Simulation summary

formula  symmetry  functional  result
Eu₂KCsSb₂  P4mm  r2SCAN+rVV10  mean Bader basin volume (Cs) 44.7 Å³; mean Bader basin volume (K) 28.6 Å³; mean Bader basin volume (Eu) 25.9 Å³; mean Bader basin volume (Sb) 66.1 Å³
IrZrHf₂N  Cmcm  r2SCAN  mean Bader basin volume (Hf) 13.8 Å³; mean Bader basin volume (Zr) 14.8 Å³; mean Bader basin volume (Ir) 27.7 Å³; mean Bader basin volume (N) 12.4 Å³
CsH₅P₂O₈  P2₁/c  r2SCAN  mean Bader basin volume (Cs) 38.0 Å³; mean Bader basin volume (H) 1.3 Å³; mean Bader basin volume (P) 2.9 Å³; mean Bader basin volume (O) 18.1 Å³
BaInTe2  P21/c  r2SCAN+rVV10  mean Bader basin volume (Ba) 29.9 Å³; mean Bader basin volume (In) 28.6 Å³; mean Bader basin volume (Te) 51.3 Å³